Al12Ir6Ba (R-3m, no. 166) | r2SCAN meta-GGA | average Bader charge of Ba 1.23 e | average Bader charge of Ir -3.91 e | average Bader charge of Al 1.85 e
ZrNiIrZn (I-4m2) | r2SCAN meta-GGA | average Bader charge of Zr 1.68 e | average Bader charge of Ni -0.37 e | average Bader charge of Ir -1.49 e | average Bader charge of Zn 0.18 e
Ga3ZnNi4 (P4/mmm, no. 123) | r2SCAN meta-GGA | average Bader charge of Ni -0.32 e | average Bader charge of Zn 0.29 e | average Bader charge of Ga 0.33 e
Au3Nb4Ta2C3 (C2/c, no. 15) | r2SCAN meta-GGA | average Bader charge of Ta 1.59 e | average Bader charge of Nb 1.47 e | average Bader charge of Au -1.05 e | average Bader charge of C -1.97 e
Zn2IrRh9 (P4/mmm, no. 123) | r2SCAN meta-GGA | average Bader charge of Rh -0.10 e | average Bader charge of Ir -0.11 e | average Bader charge of Zn 0.52 e
ordered MgGa4.5Al0.5 (P4/mmm, no. 123) | r2SCAN meta-GGA | average Bader charge of Mg 1.58 e | average Bader charge of Ga -0.43 e | average Bader charge of Al 0.68 e
Ca2AcNbO6 (Pc) | r2SCAN meta-GGA | average Bader charge of Ca 1.59 e | average Bader charge of Ac 2.27 e | average Bader charge of Nb 2.85 e | average Bader charge of O -1.38 e
CrAlSe3 (Pnma, no. 62) | r2SCAN meta-GGA | average Bader charge of Al 2.23 e | average Bader charge of Cr 1.28 e | average Bader charge of Se -1.17 e